Simulation summary

orthorhombic Fe3MnF8 in Cmmm, no. 65, neutral manganese antisite on the iron site (site 1 of 2), 24-atom cell
functional: DFT-PBEsol
remark: not the ground state
average displacement of first-nearest-neighbor atoms away from the defect site: 0.038 Å
max. displacement of host atoms: 0.053 Å

W3MoS8 in P-6m2, neutral Mo vacancy, 48-atom cell
functional: PBE+D3(BJ)
average displacement of first-nearest-neighbor atoms away from the defect site: -0.016 Å
max. displacement of host atoms: 0.028 Å

face-centered cubic Ni, neutral vacancy, 27-atom cell
functional: DFT (LDA)
average displacement of first-nearest-neighbor atoms away from the defect site: -0.028 Å
max. displacement of host atoms: 0.028 Å

orthorhombic ordered Hf0.25Zr0.75O2 in Pmm2, no. 25, neutral zirconium vacancy (site 1 of 2), 24-atom cell
functional: DFT-PBE
average displacement of first-nearest-neighbor atoms away from the defect site: 0.199 Å
max. displacement of host atoms: 0.264 Å